Computed values

Q: What does HSE06 hybrid DFT give for a La-on-Hg substitution in HgCu2GeSe2S2 (space group C2, #5)?
A: The donor level (+/0) above E_v is 0.76 eV and the donor level (+/0) below E_c is 0.00 eV.

Q: What does HSE06 hybrid DFT give for antisite Ge on the Zn sublattice in chalcopyrite-type zinc germanium phosphide?
A: The double donor level (2+/+) above E_v is 1.19 eV, the double donor level (2+/+) below E_c is 0.70 eV, the donor level (+/0) above E_v is 1.43 eV and the donor level (+/0) below E_c is 0.46 eV.

Q: What does HSE06 hybrid DFT give for a Zr-on-Sc substitution in ScPSe3S (space group P-1, #2) (remark: further charges may be stable)?
A: The donor level (+/0) above E_v is 1.53 eV and the donor level (+/0) below E_c is 0.47 eV.

Q: What does r2SCAN with HSE06 band edges give for the Sn self-interstitial in barium tin oxide Ba4Sn3O10 (space group I4/mmm, #139) (remark: further charges may be stable)?
A: The transition level (4+/2+) above E_v is 1.87 eV, the transition level (4+/2+) below E_c is 1.26 eV, the double donor level (2+/+) above E_v is 3.06 eV, the double donor level (2+/+) below E_c is 0.06 eV, the donor level (+/0) above E_v is 3.11 eV and the donor level (+/0) below E_c is 0.01 eV.

Q: What does r2SCAN+rVV10 with HSE06 band edges give for a Mg-on-In substitution in indium gallium phosphide In7GaP8 (space group F-43m, #216) (on the 24g position, fractional coordinates 0.0, 0.25, 0.25)?
A: The acceptor level (0/−) above E_v is 0.05 eV and the acceptor level (0/−) below E_c is 1.36 eV.

Q: What does r2SCAN+rVV10 with HSE06 band edges give for Co on In's site in AgCdInSe3 (space group Cm)?
A: The acceptor level (0/−) above E_v is 0.18 eV and the acceptor level (0/−) below E_c is 0.55 eV.

Q: What does HSE06 hybrid DFT give for a Sn-on-Ga substitution in GaPoBr (space group P2_1/c, #14)?
A: The donor level (+/0) above E_v is 1.28 eV, the donor level (+/0) below E_c is 0.91 eV, the acceptor level (0/−) above E_v is 1.51 eV and the acceptor level (0/−) below E_c is 0.69 eV.

Q: What does r2SCAN with HSE06 band edges give for a F-on-O substitution in In3PO4 (space group P6_3, #173) (6c site (0.13, 0.55, 0.62))?
A: The transition level (+/−) above E_v is 0.59 eV and the transition level (+/−) below E_c is 0.59 eV.

Q: What does DD-RSH-CAM give for a Te vacancy defect in sulvanite NbCu3Te4 (space group P-43m, #215)?
A: The donor level (+/0) above E_v is 0.55 eV, the donor level (+/0) below E_c is 1.07 eV, the acceptor level (0/−) above E_v is 1.51 eV and the acceptor level (0/−) below E_c is 0.12 eV.

Q: What does r2SCAN with HSE06 band edges give for an O vacancy defect in barium strontium oxide BaSr2O3 (space group Immm, #71) (2d position, fractional coordinates 0.5, 0, 0.5) (remark: further charges may be stable)?
A: The double donor level (2+/+) above E_v is 2.11 eV and the double donor level (2+/+) below E_c is 1.81 eV.

Q: What does HSE06 hybrid DFT give for a Si vacancy defect in disilicon dinitride oxide (Si2ON2) (space group Cmc2_1, #36)?
A: The double donor level (2+/+) above E_v is 1.18 eV, the double donor level (2+/+) below E_c is 5.41 eV, the donor level (+/0) above E_v is 1.19 eV, the donor level (+/0) below E_c is 5.40 eV, the transition level (0/2−) above E_v is 2.58 eV and the transition level (0/2−) below E_c is 4.00 eV.

Q: What does HSE06 hybrid DFT give for Co on Ga's site in Ga2TeS2 (space group Cc) (site 4a at 0 0.07 0)?
A: The acceptor level (0/−) above E_v is 0.48 eV and the acceptor level (0/−) below E_c is 2.05 eV.